(H₃O)MgAlF₆ in Ima2 / r²SCAN+rVV10 / enthalpy of formation -2.83 eV/atom
La2CuNiO6 in P21/c / r²SCAN / mean atomic volume 11.3 Å³/atom
URh₂Ge₂ in P4/nmm / r²SCAN / enthalpy of formation -0.71 eV/atom
CuNi₃O₄ in Pm3̄m / r²SCAN / mean atomic volume 9.1 Å³/atom
ScW₂Re₃B₄ in Pmmm / r²SCAN / enthalpy of formation -0.37 eV/atom
perovskite NaSbO₃ in Pnma / PBEsol, harmonic / minimum PBEsol ω_opt at Γ (< 0 if imaginary) 103 cm-1 / PBEsol maximum zone-center phonon frequency without the nonanalytic term 771 cm-1 / lowest phonon frequency at cell-doubling q-points (PBEsol, negative if imaginary) 74 cm-1 / most negative phonon frequency (PBEsol, 0 if no imaginary modes) 0 cm-1 / PBEsol highest phonon frequency ω_max 779 cm-1 / ⟨ω_ph⟩ from PBEsol 336 cm-1
Li₄Mo₅O₁₀ in P1̄ / r²SCAN / largest atomic magnetic moment 1.10 Bohr magnetons / spontaneous magnetization 0.00 T / energy advantage of parallel spin alignment over the best alternative arrangement -41 meV per magnetic atom
Cs₂PbF₆ in Fm3̄m / HSEsol / calculated E_g (direct) 6.08 eV / density 4.97 g/cm3 / decomposition energy (negative if stable) 24 meV per atom
CsAgPdTe₂ in P2/m / r²SCAN / density 6.35 g/cm3 / decomposition energy (negative if stable) 50 meV per atom / cohesive energy 3.05 eV/atom
MnFeW₂O₈ in P2/c / r²SCAN+U / density 7.34 g/cm3 / decomposition energy (negative if stable) 0 meV per atom; vs measured: density 7.37 g/cm³ (wolframite, synthetic)
La₂CeAs₃ in P3̄m1 / the free ion's multiplets / μ_eff (free f ion, 300 K) 2.6 Bohr magnetons
AuInP₂S₆ in P3̄1c / r²SCAN+rVV10 / density 4.40 g/cm3 / cohesive energy 3.53 eV/atom
(S₆)(NH₃) in P1 / rev-vdW-DF2 / enthalpy of formation -0.08 eV/atom
OsSbTe in P2₁/c / HSE / calculated E_g (direct) 1.91 eV
Hf₂FeCo₂Si in Cmcm / r²SCAN (remark: the magnetic order is undecided) / largest atomic magnetic moment 2.30 Bohr magnetons / spontaneous magnetization 0.36 T / absolute value of the spin polarization at E_F 7 % / energy advantage of parallel spin alignment over the best alternative arrangement 1.4 meV per magnetic atom
LiFe4GaO8 in R3m / r²SCAN / enthalpy of formation -1.81 eV/atom